Q: What does HSE06 on r²SCAN geometries give for a Ga atom (bonded to 4 O; 2.38 Å from the defect) at interstitial H (charge +1; as a hydroxyl; nearest metals Ga at 2.4 Å, Ga at 2.4 Å, Ga at 2.8 Å, Zn at 2.9 Å and Ga at 3.0 Å) in non-crystalline In–Ga–Zn oxide with [In]:[Ga]:[Zn] = 1:4:1 (remark: such values missed their lab check; a learned potential made the glass)?
A: The quadrupole coupling C_Q of ⁷¹Ga is -20.0 MHz.

Q: What does DFT (r2SCAN) give for Al-site Cu in the core of the 30° Al-core Shockley partial in AlSb (aluminium antimonide) in #216 (Burgers vector 1/6⟨112⟩, line along ⟨110⟩, glide plane (111), core structure: glide set, with its core atoms paired along the line, one defect per 17.5 Å of line) (remark: this method missed its lab check in Si)?
A: The binding energy to the dislocation (positive if they attract, Fermi level at mid-gap, charge 0 at the core and -2 in the bulk) is 0.28 eV, the binding energy to the dislocation (positive if they attract, charge +1) is 1.24 eV, the binding energy to the dislocation (positive if they attract, charge 0) is 1.10 eV, the binding energy to the dislocation (positive if they attract, charge -1) is 0.19 eV and the binding energy to the dislocation (positive if they attract, charge -2) is -0.11 eV.

Q: What does r²SCAN+rVV10 give for the band of the bend of OH bonded to two Hf (mixed with the antisymmetric Hf-O stretch of OH bonded to two Hf; the 5th highest in wavenumber of 6 such; 3 modes per cell) at the reacting site before the step O-H* + O-HfCl3* → (O)2HfCl2* + HCl (earlier: HfCl4 binds at O-H and loses Cl as HCl) on amorphous HfO2 with 6.7 OH per nm² (1.2 nm² cell) (remark: such values missed their lab check in r2SCAN+rVV10; one small patch, and a learned potential made the glass)?
A: The harmonic wavenumber (intensity-weighted mean) is 620 cm-1 and the harmonic wavenumber with D in place of H is 520 cm-1.

Q: What does hybrid DFT (HSE06) give for a substitutional Mn impurity at the Ga site (MnGa) in Al3GaP4 in #215 (ordered alloy, elemental reference states for all atomic chemical potentials) (remark: a hybrid suits this metal reservoir poorly; not checked against measurements)?
A: The formation energy with Fermi level in mid gap is 0.17 eV, the most stable charge with Fermi level in mid gap is -1 e, the formation energy with Fermi level at valence band top (charge +1) is 0.71 eV, the formation energy with Fermi level at valence band top (charge 0) is 0.85 eV and the formation energy with Fermi level at valence band top (charge -1) is 1.32 eV.

Q: What does DFT-LDA give for polar orthorhombic (Pca21) ZrO2 with Lu on 6.25% of the cation sites and compensating vacancies on 1.56% of the O sites ((111) film at +2% biaxial strain, one quasi-random Zr30Lu2O63 cell, uniform polarization reversal with oxygen crossing the cation planes, through Pbcm) (remark: the same calculation in r2SCAN+rVV10 missed its lab check; real films switch at far lower fields)?
A: The intrinsic coercive field from the path's steepest slope (forward) is 18.2 MV/cm and the intrinsic coercive field from the path's steepest slope (backward) is 17.1 MV/cm.

Task: estimate the r²SCAN+rVV10//rev-vdW-DF2 result for the reaction Al(hfac)* → Al* + hfac* on Al-terminated θ-CuAl2(001) precovered with 8.2 F per nm² (1.83 nm² cell, hfac: hexafluoroacetylacetonate) (remark: this method puts whole depositions too far uphill; the surface itself rearranges; the layer rearranges into a lower form than its reference; an adsorbed state may be short-lived; may include a further rebuilding of the surface).
Answer: reaction energy (each species adsorbed separately) -0.02 eV

Q: What does DFT (r2SCAN) give for an O atom (bonded to 2 In and 2 Ga; 3.91 Å from the defect) at an O vacancy (charge +2; the missing O was bonded to 1 In and 2 Ga; nearest metals Ga at 2.1 Å, Ga at 2.3 Å, In at 2.4 Å, Ga at 3.1 Å and Ga at 3.2 Å) in amorphous In-Ga oxide (In:Ga = 1:5) (remark: such values missed their lab check; a learned potential made the glass; includes a lasting rearrangement of the glass)?
A: The quadrupole coupling C_Q of ¹⁷O is 2.49 MHz and the field-gradient asymmetry η is 0.71.

Q: What does DFT (r2SCAN) give for an interstitial Rh atom in phosphosilicate glass with P/Si ratio 1/8 (charge state q = +1, lowest-energy site per supercell, averaged over supercells) (remark: this method missed its lab check; the glass is a bond-switching model)?
A: The distance from Rh to its nearest atom is 2.19 Å.

Task: estimate the hybrid DFT (HSE06) result for Te on P's site next to a vacancy of Ga in zinc-blende GaP in F-43m (charge -1, spin 1/2, about Cs symmetry, nucleus: P with 4 Ga at 2.36 to 2.38 Å, 3.79 Å from the atom with the most spin) (remark: the isotropic part lacks core polarization).
Answer: principal ³¹P hyperfine value (smallest in size) 25.9 MHz, principal ³¹P hyperfine value (middle in size) 26.7 MHz and principal ³¹P hyperfine value (largest in size) 73.0 MHz

Q: What does HSE06 on r²SCAN geometries give for a Zn atom (bonded to 4 O; to 5 O without the defect; 3.65 Å from the defect) at an O vacancy (charge +2; the missing O was bonded to 1 In, 1 Ga and 1 Zn; nearest metals Zn at 2.7 Å, Zn at 2.7 Å, Ga at 2.8 Å, In at 3.1 Å and Ga at 3.6 Å) in amorphous In-Ga-Zn oxide (In:Ga:Zn = 2:1:2) (remark: such values missed their lab check; a learned potential made the glass; includes a lasting rearrangement of the glass; the sign means little, as η is near 1)?
A: The quadrupole coupling C_Q of ⁶⁷Zn is 17.7 MHz.

Task: estimate the r²SCAN with HSE06 band edges result for a substitutional Cd impurity at the Hf site (CdHf) in HfZrO4 (hafnium zirconate) in #65 (best-case growth conditions for incorporation, μ_Cd = -1.42 eV and μ_Hf = -9.21 eV with the elemental standard states as zero) (remark: the host itself is unstable; the chemical potentials are unsure; not checked against measurements).
Answer: formation energy with Fermi level at valence band top (charge -2) 5.27 eV and formation energy with Fermi level in mid gap -0.03 eV

Task: estimate the r²SCAN with a full core hole result for an O atom (neighbours In at 2.11 Å (which has 5 O), In at 2.18 Å (5 O), In at 2.19 Å (5 O), In at 2.25 Å (6 O)) in amorphous In-Ga-Zn oxide (In:Ga:Zn = 10:1:1) (defect-free, quenched sample 7, 1 eV broadening, energy scale calibrated to ZnO's measured peak) (remark: not checked against measurements; a learned potential made the glass).
Answer: peak cross-section of the O K-edge absorption (1st of 3 peaks) 0.89 Mb, peak cross-section of the O K-edge absorption (2nd of 3 peaks) 0.79 Mb and peak cross-section of the O K-edge absorption (3rd of 3 peaks) 0.83 Mb

Task: estimate the HSE06 ΔSCF on r²SCAN+rVV10 geometries result for a surface Ge atom (bonded to H and 3 Ge; 0.5 Å below the adsorbate-free surface's top heavy atom; one of 2 alike) beside the adsorbed product of the step H2 → H* + H* (H2 dissociates at a bond to H) on pristine p(2×2)-reconstructed Ge(100) with buckled dimers (adsorbed at an areal density of 0.78/nm²) (remark: a 3p hole stands in for the 3d one; the product may have lower forms).
Answer: core-level Ge 3d5/2 binding energy (from the vacuum level of the adsorbate-free surface, calibrated to one measured line) 33.84 eV and core-level Ge 3d5/2 binding-energy shift (relative to the substrate's own line) 0.02 eV

Task: estimate the r²SCAN+rVV10 result for the ligand transfer F* + Hhfac → hfac* + HF, which hands hfac to a top Sn atom (originally bonded to 6 F) on SnF4(001) surface (1.65 nm² slab cell).
Answer: Bader charge of the reacting Sn atom at the transition state 2.85 e, Bader charge of the reacting F atom at the transition state -0.79 e and Bader charge of the reacting H atom at the transition state 0.74 e

Q: What does RPBE give for O diffusion along the (21-31) twin boundary in hcp Ru (remark: the same calculation in r2SCAN missed its lab check)?
A: The activation energy including any defect formation (along [-12-1-3]) is 0.56 eV, the activation energy including any defect formation (in the plane, perpendicular to [-12-1-3]) is 1.59 eV, the activation energy in the easiest direction minus the bulk's is -0.43 eV and the activation energy in the easiest direction minus the bulk's, plus the segregation energy is -2.37 eV.

Q: What does LAK on r²SCAN geometries give for a Zn atom (bonded to 5 O; 3.90 Å from the defect) at an O vacancy (charge 0; the missing O was bonded to 3 In and 1 Ga; nearest metals In at 1.5 Å, Ga at 1.8 Å, In at 2.3 Å, In at 2.4 Å and Zn at 3.0 Å) in non-crystalline In–Ga–Zn oxide with [In]:[Ga]:[Zn] = 3:1:2 (remark: such values missed their lab check; a learned potential made the glass; it may ionize in a larger cell; the sign means little, as η is near 1)?
A: The quadrupole coupling C_Q of ⁶⁷Zn is 14.3 MHz.